Computed values

crystal, symmetry, case, theory, E_latt (HSE06+MBD) [kJ mol⁻¹]
monoclinic diphosphorus tetroxide (P4O8), "C2/c, no. 15", "scheme: MBD, parts: molecules", HSE06+MBD (on r2SCAN+D4's structures), 95.9